[r2SCAN] ordered Sn0.4Ge0.6 (space group Cm), substitutional Pb impurity at the Sn site (next to 3 Ge and 1 Sn), 1 in 12: DOS near EF (about ±0.4 eV) = 0.072 states/eV per atom
[vdW-DF2] Ni2ZrSi2 (space group I4/mmm), substitutional Ge impurity at the Ni site, 1 in 10 (remark: doubtful: it includes the strain energy of another functional's geometry): energy of substitution = 2.80 eV
[EAM (force field)] Al9Ni2Co4 (space group R3): maximum zone-centre phonon frequency ω_max of the modelled cell = 341.3 1/cm, energy of mixing ΔE_mix (reference states: Co2Al3 and Ni2Al3, both in space group P-3m1) = 0.432 meV per atom
[optB88-vdW] Ca2AsH (space group Cmcm), substitutional Pb impurity at the Ca site (12-fold site), 1 in 16 (remark: doubtful: it includes the strain energy of another functional's geometry): energy of substitution = 2.80 eV
[WC] SnS, sheet: calculated band gap = 1.26 eV
[BLYP] AgCsF3 (space group Cmmm): DOS near EF (about ±0.4 eV) = 0.303 states/eV per atom
[PBEsol] Sr2IrCoSi2 (space group P-4m2), Ru substituting for Ir, 1 in 4: energy of substitution = 0.58 eV
[PBEsol+DMFT] InNi5Se (space group P4/mmm): maximum PM-phase persistent d-shell moment = 0.085 μ_B, highest instantaneous on-site magnetic moment of the d electrons = 0.987 μ_B
[PBEsol] CoPt4Pd (space group P4/mmm), (110) surface, 3.8 Å film: DOS near EF (about ±0.2 eV) = 1.661 states/eV per atom, spin polarization near the Fermi level = -13.15 %, maximum atom-resolved spin moment = 2.127 μ_B
[r2SCAN] Pd2BaP4 (space group I4/mmm), (100)-oriented surface, 13.6 Å film: electron work function = 4.23 eV
[optPBE-vdW] Ba3Au9Sn2 (space group C2/m), neutral Ba vacancy (18-fold site), 28-atom cell, from the pure elements (remark: doubtful: it includes the strain energy of another functional's geometry): formation enthalpy = 3.66 eV
[r2SCAN] ordered InSe0.125S0.875 (space group Pm), substitutional As impurity at the S site (site 4 of 7), 1 in 14: cell parameter a = 4.588 Å, length of lattice vector b = 4.012 Å, c = 21.62 Å, avg. dopant–NN distance (3 neighbors) = 2.663 Å, volumetric strain based on volume per atom = -1.365 %
[PBEsol] Bi2Ba4S (space group C2/m): calculated band gap = 0.17 eV
[PBEsol] PtNi3Al4 (space group I4/mmm), In substituting for Al, 1 in 16: energy of substitution = 1.46 eV
[r²SCAN+SOC] Pt3Ca4 (space group R-3m), (10-11)-oriented surface, 8.3 Å film (remark: doubtful: it includes the strain energy of another functional's geometry): surface formation energy = 0.92 J m⁻²
[PBEsol] Zn3PtBa (space group I4mm): wavenumber of the lowest-lying optical phonon at the Brillouin zone centre (negative if imaginary) = 62.18 1/cm
[r2SCAN] Ca5P3H (space group P6_3/mcm), neutral H monovacancy, 36-atom cell: average outward displacement of the defect's nearest neighbors = 0.062 Å, largest displacement magnitude among host-lattice atoms = 0.080 Å
[r²SCAN+D4] BSe (space group P-3m1), 2D form, 1 layer: harmonic mean of the directional hole effective masses = 4.711 m0
[PET-OMat-S (machine-learned potential)] Pt7Ti (space group C2/m), substitutional Ta impurity at the Ti site, 1 in 4: energy of substitution = 0.44 eV
[MS1] SrAuP (space group Cmc21) (remark: doubtful: the gap is so narrow that the bands may be inverted): electron effective mass = 0.30 m0
[HSE06] Al4CuPdCa2 (space group Amm2): DOS near EF (about ±0.2 eV) = 0.333 states/eV per atom
[r²SCAN+rVV10] YScO4 (space group Cm): enthalpy of formation = -3.23 eV atom⁻¹
[HSE06] GaSiO3 (space group P-31m): volume per atom = 11.4 A^3/atom
[r2SCAN] Ag5Cu3 (space group R3m): DOS near EF (about ±0.2 eV) = 0.268 states/eV per atom